Calculated properties

compound & case & theory & remark & result \\
\hline
oxygen vacancy near the a-SiO$_2$/a-InGaZnO$_4$ interface & layer: amorphous InGaZnO$_4$, distance from interface 1: 1.3 Å, bonded atoms: 1 Ga + 2 In & HISS & one site in one model; one charge is only metastable; the glass itself may hold the carrier; not converged with the cell's size; a lower structure may be missing; the same calculation in HSE06 missed its lab check & (+2/+1) charge transition level above the a-InGaZnO$_4$ VBM 4.04 eV \\
C_O point defect close to the interface of amorphous Al$_2$O$_3$ on amorphous InGaZnO$_4$ & z = 1.2 Å into amorphous InGaZnO$_4$, with z = 0 at interface 1 & HISS & one site in one model; one charge is only metastable; the glass itself may hold the carrier; includes a wider rearrangement of the stack; the same calculation in HSE06 missed its lab check & (+4/+3) charge transition level above the a-InGaZnO$_4$ VBM 4.54 eV; (+4/0) charge transition level above the a-InGaZnO$_4$ VBM 3.59 eV \\